First-principles data

Q: What does DFT (PBEsol) give for rhombohedral CsKTe in R3̄m, no. 166 (remark: without LO-TO splitting)?
A: The highest phonon wavenumber at q = 0 (without LO–TO splitting) is 113 cm-1.

Task: estimate the PET-OMAD-S (machine-learned potential) result for orthorhombic Zr₂ZnAl in Cmmm, no. 65 (remark: without LO-TO splitting).
Answer: highest phonon wavenumber at q = 0 (without LO–TO splitting) 324 cm-1

Task: estimate the PET-MAD-S 1.6 (machine-learned potential) result for tetragonal SrAu₂CuSn in I4̄m2, no. 119 (remark: without LO-TO splitting).
Answer: highest phonon wavenumber at q = 0 (without LO–TO splitting) 147 cm-1

Q: What does DFT (PBEsol) give for tetragonal ScAlPAs in P4̄m2, no. 115 (remark: without LO-TO splitting)?
A: The highest phonon wavenumber at q = 0 (without LO–TO splitting) is 403 cm-1.

Task: estimate the PET-OMAD-S+D3(BJ) (machine-learned potential) result for rhombohedral Ga₇P₂As₃Sb₂ in R3m, no. 160 (remark: without LO-TO splitting).
Answer: highest phonon wavenumber at q = 0 (without LO–TO splitting) 365 cm-1

Q: What does PET-OMAD-S+D3(BJ) (machine-learned potential) give for rhombohedral HgCd₃STe₃ in R3m, no. 160 (remark: without LO-TO splitting)?
A: The highest phonon wavenumber at q = 0 (without LO–TO splitting) is 273 cm-1.

Task: estimate the DFT (r2SCAN) result for monoclinic Rb₂HfBr₄I₂ in C2/m, no. 12 (uniaxial strain ∥ [010]: +2.4%, transverse dimensions constant) (remark: without LO-TO splitting).
Answer: highest phonon wavenumber at q = 0 (without LO–TO splitting) 193 cm-1

Q: What does DFT (r2SCAN) give for Ru2Al3 in I4/mmm (-3% biaxial strain in the (110) plane) (remark: without LO-TO splitting)?
A: The highest phonon wavenumber at q = 0 (without LO–TO splitting) is 454 cm-1.

Q: What does PET-MAD-S 1.6+D3(BJ) (machine-learned potential) give for monoclinic Zn₃PI₃ in Pm, no. 6 (remark: without LO-TO splitting)?
A: The highest phonon wavenumber at q = 0 (without LO–TO splitting) is 384 cm-1.

Task: estimate the hybrid DFT (HSE06) result for monoclinic FePTe in P2₁/c, no. 14 (at the lattice parameters of FeAsTe) (remark: without LO-TO splitting).
Answer: highest phonon wavenumber at q = 0 (without LO–TO splitting) 400 cm-1

Q: What does WC give for orthorhombic CdZn₃S₃Se in Pmm2, no. 25 (remark: without LO-TO splitting)?
A: The highest phonon wavenumber at q = 0 (without LO–TO splitting) is 335 cm-1.

Q: What does rigid-ion Morse (force field) give for cubic Mg₆TiO₈ in Fm3̄m, no. 225 (uniaxially strained by +0.75% along [001]) (remark: without LO-TO splitting)?
A: The highest phonon wavenumber at q = 0 (without LO–TO splitting) is 779 cm-1.